Ti$_{3}$Pd$_{4}$Sb$_{4}$ (I-42m, tetragonal); r2SCAN; strongest Raman line: 229 cm-1; strongest Raman line percent of area: 27; strongest Raman line efficiency: 4100 ×10⁻⁹ per cm per sr; total Raman efficiency: 15000 ×10⁻⁹ per cm per sr; mean electronic permittivity: 20.22
Li$_{2}$UMo$_{2}$O$_{10}$ (P-1, triclinic); HSE06; electronic permittivity: 3.16; refractive index: 1.78; birefringence: 0.202; reflectance below the gap: 0.078; electronic polarisability: 22.8 Å³ per formula unit
clinopyroxene MgGeO$_{3}$ (C2/c, monoclinic); r2SCAN; band gap's slope at 300 K (by vibrations at a fixed lattice): -0.75 meV/K; band gap's zero point shift (by vibrations at a fixed lattice): -543 meV; band gap's shift at 300 K (by vibrations at a fixed lattice): -653 meV
BeSnAsP (I212121); r2SCAN (remark: without LO-TO splitting); highest zone-center phonon: 542 cm⁻¹
AgGaSeS (I2$_{1}$2$_{1}$2$_{1}$, orthorhombic); r2SCAN; strongest Raman line: 214 cm-1; strongest Raman line percent of area: 33; strongest Raman line efficiency: 2000 ×10⁻⁹ per cm per sr; total Raman efficiency: 6100 ×10⁻⁹ per cm per sr; mean electronic permittivity: 6.93
Ca$_{2}$Pd$_{2}$Ge (Fdd2, orthorhombic), negative charge carriers (e⁻); HSE06 + SOC; Seebeck coefficient at 600 K (doping 1e+18 per cm³): -15 μV/K; Seebeck coefficient at 600 K (doping 1e+19 per cm³): -16 μV/K; Seebeck coefficient at 600 K (doping 1e+20 per cm³): -26 μV/K; Seebeck coefficient at 600 K (doping 1e+21 per cm³): -64 μV/K
orthorhombic perovskite BaTiO$_{3}$, negative charge carriers (e⁻); HSE06 + SOC; Seebeck coefficient at 300 K (doping 1e+18 per cm³): -494 μV/K; Seebeck coefficient at 300 K (doping 1e+19 per cm³): -301 μV/K; Seebeck coefficient at 300 K (doping 1e+20 per cm³): -144 μV/K; Seebeck coefficient at 300 K (doping 1e+21 per cm³): -89 μV/K
Th3P4-type La$_{3}$Se$_{4}$; r2SCAN; resistivity rise at 300 K: 0.34 % per K; resistivity at 77 K: 75 μΩ cm; resistivity of 8nm wire along best of three axes at 300 K: 380 μΩ cm; current weighted mean free path at 300 K: 0.91 nm; Drude lifetime at 300 K: 3.4 fs; electronic thermal conductivity by Wiedemann Franz at 300 K: 2.1 W/(m K)